Computed values

Calculations on ZnSe:Cl (F-43m, N_Cl = 3.4×10²⁰ cm⁻³, 1.56% of Se sites) (non-SOC calculation, ordered array of neutral impurities, host at its undoped r2SCAN lattice constants) with LAK on r2SCAN geometries (remark: not checked against measurements) yield an EF relative to the CB edge (undoped host, rigid bands, equal number of added electrons) of 0.802 eV and a rigid-band density of states at the Fermi level of the undoped host at the same electron concentration of 9.2e+20 per eV per cm³.

With LAK on r2SCAN geometries, we obtain for rutile-phase GeO2 (space group P42/mnm) with 2.08% of the Ge atoms replaced by Sb (7.5×10²⁰ cm⁻³) (non-SOC calculation, ordered array of neutral impurities, host at its undoped r2SCAN lattice constants) (remark: not checked against measurements) an EF − EC of 0.853 eV.

Calculations on heavily B-doped ZnO (P6₃mc) at a doping level of 5.9×10²⁰ cm⁻³ (1.39% of Zn replaced) (non-SOC calculation, ordered array of neutral impurities, host at its undoped r2SCAN lattice constants) with TASK on r2SCAN geometries (remark: not checked against measurements) yield an EF relative to the CB edge (undoped host, rigid bands, equal number of added electrons) of 0.789 eV and a rigid-band density of states at the Fermi level of the undoped host at the same electron concentration of 1.4e+21 per eV per cm³.

Calculations on AlAs:Se (F-43m, N_Se = 3.4×10²⁰ cm⁻³, 1.56% of As sites) (non-SOC calculation, ordered array of neutral impurities, host at its undoped r2SCAN lattice constants) with LAK on r2SCAN geometries (remark: not checked against measurements) yield an EF relative to the CB edge (undoped host, rigid bands, equal number of added electrons) of 0.198 eV and a rigid-band density of states at the Fermi level of the undoped host at the same electron concentration of 2.8e+21 per eV per cm³.

Calculations on cubic SrTiO3 (Pm-3m) with a 12.5% La fraction on the Sr sublattice (2.1×10²¹ cm⁻³) (non-SOC calculation, ordered array of neutral impurities, host at its undoped r2SCAN lattice constants) with LAK on r2SCAN geometries (remark: not checked against measurements; forms that distort the whole host were lower) yield an EF relative to the CB edge (undoped host, equal number of excess electrons, jellium countercharge) of 0.221 eV.

Calculations on ZnSe:In (F-43m, N_In = 3.4×10²⁰ cm⁻³, 1.56% of Zn sites) (non-SOC calculation, ordered array of neutral impurities, host at its undoped r2SCAN lattice constants) with DFT-r2SCAN (remark: not checked against measurements) yield an EF relative to the CB edge (undoped host, equal number of excess electrons, jellium countercharge) of 0.878 eV.

With TASK on r2SCAN geometries, we obtain for ZnTe:Br (F-43m, N_Br = 2.8×10²⁰ cm⁻³, 1.56% of Te sites) (periodically arranged neutral impurities, cell dimensions from r2SCAN+rVV10 for the undoped crystal, no spin-orbit interaction) (remark: not checked against measurements; the Fermi level is uncertain; the sampled k-points may miss some valleys) an EF − EC of 0.508 eV.

Calculations on F-substituted α-Ga2O3 (R-3c) ([F] = 1.3×10²¹ cm⁻³, 2.08% of O sites) (non-SOC calculation, ordered array of neutral impurities, host at its undoped r2SCAN lattice constants) with DFT-r2SCAN (remark: not checked against measurements) yield an EF relative to the CB edge (undoped host, rigid bands, equal number of added electrons) of 1.280 eV and a rigid-band density of states at the Fermi level of the undoped host at the same electron concentration of 2e+21 per eV per cm³.

With TASK on r2SCAN geometries, we obtain for GaP (F-43m) with Si on 3.12% of the Ga sites (7.7×10²⁰ cm⁻³) (periodic array of neutral dopants, at the undoped r2SCAN lattice, no spin-orbit coupling) (remark: not checked against measurements) an EF relative to the CB edge (undoped host, rigid bands, equal number of added electrons) of 0.220 eV and a rigid-band density of states at the Fermi level of the undoped host at the same electron concentration of 6.2e+21 per eV per cm³.

Calculations on ZnTe (F-43m) with Br on 3.12% of the Te sites (5.6×10²⁰ cm⁻³) (periodic array of neutral dopants, at the undoped r2SCAN+rVV10 lattice, no spin-orbit coupling) with HSE06 on r2SCAN geometries (remark: not checked against measurements; the Fermi level is uncertain; the sampled k-points may miss some valleys) yield an EF − EC of 0.777 eV.

With TASK on r2SCAN geometries, we obtain for P-4m2 Si3Ge containing P_Si substitutional defects at 1.9×10²⁰ cm⁻³ (0.521% of all Si sites) (ordered alloy, q = 0 dopants in a periodic supercell, 4 Si first neighbours, undoped-host r2SCAN lattice parameters, -42m site symmetry, scalar-relativistic) (remark: not checked against measurements; another form is close in energy, and other methods may prefer it) an EF relative to the CB edge (undoped host, rigid bands, equal number of added electrons) of 0.267 eV and a rigid-band density of states at the Fermi level of the undoped host at the same electron concentration of 1.8e+21 per eV per cm³.

With LAK on r2SCAN geometries, we obtain for α-Ga2O3 (R-3c) with Cl on 4.17% of the O sites (2.6×10²¹ cm⁻³) (periodic array of neutral dopants, at the undoped r2SCAN lattice, no spin-orbit coupling) (remark: not checked against measurements) an EF relative to the CB edge (undoped host, equal number of excess electrons, jellium countercharge) of 1.792 eV.

Calculations on substitutionally In-doped MgZnO2 (Pmc21, 6.25% of Zn sites, 1.3×10²¹ cm⁻³) (ordered alloy, neutral dopants in a periodic supercell, undoped r2SCAN lattice parameters, without SOC) with TASK on r2SCAN geometries (remark: not checked against measurements) yield an EF relative to the CB edge (undoped host, rigid bands, equal number of added electrons) of 1.021 eV and a rigid-band density of states at the Fermi level of the undoped host at the same electron concentration of 2.3e+21 per eV per cm³.

Calculations on HfS2:Cl (space group P-3m1) with Cl substituting 1.04% of S, [Cl_S] = 3.1×10²⁰ cm⁻³ (periodically doped bulk layered solid, neutral dopants, cell held at the pristine r2SCAN+rVV10 size and shape, no spin-orbit interaction) with r2SCAN on r2SCAN+rVV10 geometries (remark: not checked against measurements) yield an EF relative to the CB edge (undoped host, rigid bands, equal number of added electrons) of 0.075 eV and a rigid-band density of states at the Fermi level of the undoped host at the same electron concentration of 6.8e+21 per eV per cm³.

With TASK on r2SCAN geometries, we obtain for Te-substituted AlSb (F-43m, Sb-site dopant fraction 6.25%, dopant concentration 1.1×10²¹ cm⁻³) (periodically arranged neutral impurities, cell dimensions from r2SCAN+rVV10 for the undoped crystal, no spin-orbit interaction) (remark: not checked against measurements; the sampled k-points may miss some valleys) an EF − EC of 0.297 eV.

With TASK on r2SCAN geometries, we obtain for cubic SrTiO3 (Pm-3m) with a 3.7% Sb fraction on the Ti sublattice (6.2×10²⁰ cm⁻³) (non-SOC calculation, ordered array of neutral impurities, host at its undoped r2SCAN lattice constants) (remark: not checked against measurements; forms that distort the whole host were lower) an EF − EC of 0.099 eV.

Calculations on Sn-substituted GaSb (F-43m, Ga-site dopant fraction 6.25%, dopant concentration 1.1×10²¹ cm⁻³) (periodically arranged neutral impurities, cell dimensions from r2SCAN+rVV10 for the undoped crystal, no spin-orbit interaction) with HSE06 on r2SCAN geometries (remark: not checked against measurements; the sampled k-points may miss some valleys) yield an EF relative to the CB edge (undoped host, equal number of excess electrons, jellium countercharge) of 0.612 eV.

With LAK on r2SCAN geometries, we obtain for Zn2SnO4 (P4122) with 6.25% of the Zn sites occupied by Ce (1.5×10²¹ cm⁻³) (r2SCAN cell dimensions of the dopant-free crystal, periodic neutral dopants on 4-coordinate sites with O ligands, local point group 2, spin-orbit effects excluded) (remark: not checked against measurements) an EF relative to the CB edge (undoped host, rigid bands, equal number of added electrons) of 1.361 eV and a rigid-band density of states at the Fermi level of the undoped host at the same electron concentration of 2.2e+21 per eV per cm³.

With DFT-r2SCAN, we obtain for R3m-structured InGaZnO4 with 7.7×10²⁰ Sn atoms per cubic centimeter in place of 6.25% of its Zn atoms (crystalline, Ga and Zn in distinct layers, ordered neutral dopants, lattice constants fixed at pristine r2SCAN values, SOC neglected) (remark: not checked against measurements) an EF relative to the CB edge (undoped host, rigid bands, equal number of added electrons) of 1.415 eV and a rigid-band density of states at the Fermi level of the undoped host at the same electron concentration of 2.2e+21 per eV per cm³.

Calculations on heavily Lu-doped ZnO (P6₃mc) at a doping level of 5.9×10²⁰ cm⁻³ (1.39% of Zn replaced) (non-SOC calculation, ordered array of neutral impurities, host at its undoped r2SCAN lattice constants) with LAK on r2SCAN geometries (remark: not checked against measurements) yield an EF relative to the CB edge (undoped host, equal number of excess electrons, jellium countercharge) of 0.836 eV.

With TASK on r2SCAN geometries, we obtain for heavily Te-doped InN (P6₃mc) at a doping level of 8.9×10²⁰ cm⁻³ (2.78% of N replaced) (non-SOC calculation, ordered array of neutral impurities, host at its undoped r2SCAN lattice constants) (remark: not checked against measurements) an EF relative to the CB edge (undoped host, rigid bands, equal number of added electrons) of 1.530 eV and a rigid-band density of states at the Fermi level of the undoped host at the same electron concentration of 1.5e+21 per eV per cm³.

Calculations on wurtzite CdSe (P63mc) with In on 1.39% of the Cd sites (2.4×10²⁰ cm⁻³) (periodic array of neutral dopants, at the undoped r2SCAN+rVV10 lattice, no spin-orbit coupling) with TASK on r2SCAN geometries (remark: not checked against measurements) yield an EF relative to the CB edge (undoped host, rigid bands, equal number of added electrons) of 0.683 eV and a rigid-band density of states at the Fermi level of the undoped host at the same electron concentration of 7.1e+20 per eV per cm³.

With LAK on r2SCAN geometries, we obtain for cubic BN (F-43m) with Si on 3.12% of the B sites (2.7×10²¹ cm⁻³) (periodic array of neutral dopants, at the undoped r2SCAN lattice, no spin-orbit coupling) (remark: not checked against measurements) an EF relative to the CB edge (undoped host, rigid bands, equal number of added electrons) of 0.721 eV and a rigid-band density of states at the Fermi level of the undoped host at the same electron concentration of 6e+21 per eV per cm³.

Calculations on AlP:Sn (F-43m, N_Sn = 3.8×10²⁰ cm⁻³, 1.56% of Al sites) (non-SOC calculation, ordered array of neutral impurities, host at its undoped r2SCAN lattice constants) with DFT-r2SCAN (remark: not checked against measurements) yield an EF relative to the CB edge (undoped host, rigid bands, equal number of added electrons) of 0.234 eV and a rigid-band density of states at the Fermi level of the undoped host at the same electron concentration of 2.7e+21 per eV per cm³.

With TASK on r2SCAN geometries, we obtain for R3m-structured InGaZnO4 with 4.9×10²⁰ Zr atoms per cubic centimeter in place of 4% of its Zn atoms (crystalline, Ga and Zn in distinct layers, ordered neutral dopants, lattice constants fixed at pristine r2SCAN values, SOC neglected) (remark: not checked against measurements) an EF relative to the CB edge (undoped host, rigid bands, equal number of added electrons) of 1.051 eV and a rigid-band density of states at the Fermi level of the undoped host at the same electron concentration of 1.7e+21 per eV per cm³.